K2SnCSiO7 in P21/m, monoclinic by DFT-PBEsol => crystal density 3.114 g/cc, avg. NN distance r_NN 1.704 angstrom, cell parameter a 5.560 angstrom, unit-cell parameter b 6.770 angstrom, cell parameter along the c axis 9.891 angstrom, conventional-cell β 91.25 °
WMoN2 in P63/mmc by DFT-PBEsol => crystal density 12.90 g/cc, avg. NN distance r_NN 2.149 angstrom
RuIrGeSi in P4mm, tetragonal by DFT-PBE => crystal density 11.81 g/cc, avg. NN distance r_NN 2.563 angstrom, cell parameter a 2.931 angstrom, cell parameter along the c axis 6.446 angstrom, average nearest-neighbor distance at the 13-coordinate Ir site 2.767 angstrom
Cu2ScAlO4 in P-3m1 by DFT-PBE => crystal density 4.687 g/cc, avg. NN distance r_NN 1.900 angstrom, cell parameter a 3.063 angstrom, cell parameter along the c axis 11.47 angstrom, average nearest-neighbor distance at the 6-coordinate Sc site 2.080 angstrom
Ca2PbZrO6 (calcium lead zirconium oxide) in Fm-3m, cubic by DFT-PBEsol (remark: doubtful) => crystal density 5.582 g/cc, avg. NN distance r_NN 2.218 angstrom, cell parameter a 8.266 angstrom, average nearest-neighbor distance at the 6-coordinate Pb site 2.099 angstrom
ScLuTa2O8 in P2 by DFT-r2SCAN => crystal density 8.103 g/cc, avg. NN distance r_NN 1.966 angstrom, cell parameter a 4.919 angstrom, unit-cell parameter b 5.714 angstrom, cell parameter along the c axis 5.180 angstrom, conventional-cell β 92.49 °
Rb2AgYCl6 (rubidium silver yttrium chloride) in Fm-3m, cubic by DFT-r2SCAN => crystal density 3.216 g/cc, avg. NN distance r_NN 2.852 angstrom, cell parameter a 10.62 angstrom, average nearest-neighbor distance at the 6-coordinate Y site 2.616 angstrom
GaBNP in Amm2 by r²SCAN+rVV10 => crystal density 3.321 g/cc, avg. NN distance r_NN 1.787 angstrom, cell parameter a 6.966 angstrom, unit-cell parameter b 3.203 angstrom, cell parameter along the c axis 16.88 angstrom, first-shell ⟨d⟩ at the Ga site 1.767 angstrom
ZrTi3NbN5 (zirconium titanium niobium nitride) in I4mm, tetragonal by DFT-PBE => crystal density 6.341 g/cc, avg. NN distance r_NN 2.118 angstrom, cell parameter a 3.093 angstrom, cell parameter along the c axis 21.78 angstrom, average nearest-neighbor distance at the 6-coordinate Nb site 2.209 angstrom
Cd3Be3SSe5 in P3m1, trigonal by DFT-PBEsol => crystal density 5.042 g/cc, avg. NN distance r_NN 2.322 angstrom, cell parameter a 3.894 angstrom, cell parameter along the c axis 19.84 angstrom, average nearest-neighbor distance at the 4-coordinate Be site 2.301 angstrom
Ca2SnTiO6 in Pmm2 by DFT-PBE => crystal density 4.351 g/cc, avg. NN distance r_NN 2.021 angstrom, cell parameter a 3.942 angstrom, unit-cell parameter b 7.843 angstrom, cell parameter along the c axis 4.231 angstrom, average nearest-neighbor distance at the 12-coordinate Ca site 2.854 angstrom
ordered Sn0.75Si0.25O2 in C2/m, monoclinic by DFT-r2SCAN => crystal density 6.482 g/cc, avg. NN distance r_NN 1.899 angstrom, cell parameter a 9.118 angstrom, unit-cell parameter b 6.165 angstrom, cell parameter along the c axis 4.668 angstrom, conventional-cell β 90.08 °
Ga2Al3Sb2As3 in R3m, rhombohedral by DFT-PBE => crystal density 4.369 g/cc, avg. NN distance r_NN 2.536 angstrom, cell parameter a 4.199 angstrom, cell parameter along the c axis 51.42 angstrom, average nearest-neighbor distance at the 4-coordinate Sb site 2.638 angstrom
Sb4AlP2As3 in I-4m2, tetragonal by DFT-PBEsol => crystal density 4.854 g/cc, avg. NN distance r_NN 2.611 angstrom, cell parameter a 3.899 angstrom, cell parameter along the c axis 36.05 angstrom, average nearest-neighbor distance at the 4-coordinate Sb site 2.714 angstrom
InB5N5P in P3m1, trigonal by r²SCAN+D3(BJ) => crystal density 3.806 g/cc, avg. NN distance r_NN 1.649 angstrom, cell parameter a 2.640 angstrom, cell parameter along the c axis 19.51 angstrom, average nearest-neighbor distance at the 3-coordinate In site 2.214 angstrom
WNbSi4 in Cmme by DFT-r2SCAN => crystal density 7.698 g/cc, avg. NN distance r_NN 2.635 angstrom, cell parameter a 4.590 angstrom, unit-cell parameter b 7.983 angstrom, cell parameter along the c axis 9.162 angstrom, average nearest-neighbor distance at the 10-coordinate Nb site 2.657 angstrom